Simulation summary

formula  system  functional  remark  activation barrier (from the adsorbed state) [eV]  overall barrier (largest rise from any state to a later one, desorption included) [eV]
α-cristobalite SiO<sub>2</sub>(101) slab with 4.9 single Si–OH groups per square nanometer of surface  reaction Mg-O-H* + TiCl4 → Mg-O-TiCl3* + HCl (next cycle's ligand exchange; following O-H* + MgCp2 → O-Mg(C5H5)* + CpH and then O-Mg(C5H5)* + H2O → O-Mg(OH)* + CpH; the grafted Mg is bonded to two O and one OH of the surface), 1.63 nm² cell  rev-vdW-DF2//r²SCAN+rVV10  r2SCAN+rVV10 missed its lab check on barriers; other bonds change too; the reference surface relaxed to a lower form; the starting fragment isn't quite the equation's  0.66  0.75